Computed values

With rVV10, we obtain for copper(II) selenite (P-1, #2) (P = 6 GPa) (remark: not the ground state; without LO-TO splitting) a highest-frequency Γ mode without LO–TO splitting of 734 cm-1.
Calculations on Cs2NaMoF6 (Fm-3m, #225) with PBEsol (remark: without LO-TO splitting) yield a highest-frequency Γ mode without LO–TO splitting of 506 cm-1.
With r2SCAN, we obtain for InAl4SbAs4 (Imm2) (+1% biaxial strain in the (001) plane) (remark: without LO-TO splitting) a highest-frequency Γ mode without LO–TO splitting of 366 cm-1.
Calculations on RbYSeTe (R3m, #160) with rev-vdW-DF2 (remark: without LO-TO splitting) yield a highest-frequency Γ mode without LO–TO splitting of 191 cm-1.
Calculations on Pd3Zn (Pm-3m) (-1.5% biaxial strain in the (001) plane) with PBEsol (remark: without LO-TO splitting) yield a highest-frequency Γ mode without LO–TO splitting of 236 cm-1.
Calculations on In2PBi (I-42d, #122) with PET-OMAD-S (machine-learned potential) (remark: without LO-TO splitting) yield a highest-frequency Γ mode without LO–TO splitting of 300 cm-1.
Calculations on manganese aluminum (Pm-3m, #221) (+0.8% (110) biaxial strain) with HSE06 (remark: without LO-TO splitting) yield a highest-frequency Γ mode without LO–TO splitting of 284 cm-1.
Calculations on Cu3Au-type Mn3Pt (+1.2% uniaxial deformation along [110]) with PET-OMat-S (machine-learned potential) (remark: doubtful: the cells may differ in a second way, such as a distortion that only some of them made, so their differences needn't come from the stated change; without LO-TO splitting) yield a highest-frequency Γ mode without LO–TO splitting of 232 cm-1.
With PET-MAD-S 1.6 (machine-learned potential), we obtain for Zn3Te2Cl2 (I213) (remark: without LO-TO splitting) a highest-frequency Γ mode without LO–TO splitting of 246 cm-1.
Calculations on WCu2 (I4/mmm, #139) with HSE06 (remark: without LO-TO splitting) yield a highest-frequency Γ mode without LO–TO splitting of 231 cm-1.
Calculations on CaLuSeS (R3m, #160) with HSE12s (remark: without LO-TO splitting) yield a highest-frequency Γ mode without LO–TO splitting of 282 cm-1.
Calculations on SrPt5 (P6/mmm) with CHGNet 0.3.0 (machine-learned potential) (remark: without LO-TO splitting) yield a highest-frequency Γ mode without LO–TO splitting of 170 cm-1.
With HSEsol, we obtain for W2IrRh (P4/mmm, #123) (remark: without LO-TO splitting) a highest-frequency Γ mode without LO–TO splitting of 210 cm-1.
Calculations on CaHgZn2Te4 (I-4, #82) with PET-OMat-S (machine-learned potential) (remark: without LO-TO splitting) yield a highest-frequency Γ mode without LO–TO splitting of 191 cm-1.
Calculations on Ag2HgZrS2TeSe (P1, #1) with r2SCAN (remark: without LO-TO splitting) yield a highest-frequency Γ mode without LO–TO splitting of 355 cm-1.
With r2SCAN, we obtain for L21 NbRu2Al (uniaxial ε_[111] = +1.5%, ε⊥ = 0) (remark: without LO-TO splitting) a highest-frequency Γ mode without LO–TO splitting of 303 cm-1.